Calculated properties

HISS predicts that Rb2TaNbO6 (rubidium tantalum niobium oxide) in Imm2, orthorhombic (in the unit cell of K2TaNbO6) has a calculated Eg of 4.12 eV.
DFT-PBEsol gives AgAs2GePSi in P1, triclinic a lattice parameter a of 3.860 Å, a unit cell dimension b of 5.715 Å, a lattice parameter c of 6.864 Å, a ρ_calc of 4.960 g cm⁻³, a ⟨dNN⟩ of 2.351 Å and an average distance between P and its 4 nearest neighbours of 2.352 Å.
DFT (LDA) gives CsCaLaCl6 (cesium calcium lanthanum chloride) in P312, trigonal (remark: doubtful: it relaxed to a cell whose proportions differ from the given one's by over 8%) a formation energy of -2.51 eV per atom.
SCAN gives Ag2Al2SSe3 in C2, monoclinic (remark: doubtful) a hole effective mass (harmonic mean over directions) of 0.575 m_e.
DFT-PBEsol predicts that Cs2RbNi3H9 (cesium rubidium nickel hydride) in R-3m, rhombohedral has a formation energy of -0.13 eV per atom.
DFT-r2SCAN predicts that TaNbGe (tantalum niobium germanide) in Fmmm, orthorhombic (+2% strain along [001], no Poisson relaxation) has a lowest optical phonon frequency at Γ (imaginary shown as negative) of 72.76 cm⁻¹.
DFT-r2SCAN predicts that Cd8SeTe7 in P-42m, tetragonal has a lowest optical phonon frequency at Γ (imaginary shown as negative) of 32.95 cm⁻¹.
PET-OMAD-S (machine-learned potential) predicts that SrCd2Al3 in P6/mmm has an elastic constant C44 of 23.38 GPa, a ν_VRH of 0.306, a polycrystalline P-wave velocity of 4.165 km s⁻¹, a speed of sound (shear waves, polycrystal) of 2.202 km s⁻¹ and a Debye temperature derived from elastic moduli of 261.6 K.